SnGe5 (space group P1) was studied in GGA-PBEsol, where its near-Fermi-level density of states (DOS, window half-width ≈ 0.4 eV) equals 0.061 states/eV per atom. Within GGA-PBEsol, Ti-site Hf in Ti2Rh4Ni2B (space group I4/mmm) (1 out of 8) is found to have a near-Fermi-level density of states (DOS, window half-width ≈ 0.4 eV) of 0.547 states/eV per atom. Ca2Pd4Ga3Sb (space group P-4m2) was studied in SG4, where its near-Fermi-level density of states (DOS, window half-width ≈ 0.4 eV) equals 0.466 states/eV per atom. Fe4Co2SnSi (space group P-4m2) was studied in OFR2, where its near-Fermi-level density of states (DOS, window half-width ≈ 0.4 eV) equals 0.656 states/eV per atom, its spin polarisation in the vicinity of the Fermi level equals -10.92 % and its maximum spin magnetic moment on a single atom equals 2.782 μB. Within r2SCAN+D3(BJ), Ta4MoSi3C8 (space group P3m1) is found to have a near-Fermi-level density of states (DOS, window half-width ≈ 0.4 eV) of 0.401 states/eV per atom. Within r²SCAN, a neutral Sb-on-P antisite in La2Ni2SbP (space group P-6m2) (24-atom cell) is found to have a near-Fermi-level density of states (DOS, window half-width ≈ 0.4 eV) of 0.526 states/eV per atom. platinum(II,IV) oxide (Pt3O4) (space group Pm-3n) was studied in HSE, where its near-Fermi-level density of states (DOS, window half-width ≈ 0.4 eV) equals 0.336 states/eV per atom. MAX-phase niobium gallium carbide was studied in GGA-PBEsol, where its near-Fermi-level density of states (DOS, window half-width ≈ 0.4 eV) equals 0.392 states/eV per atom.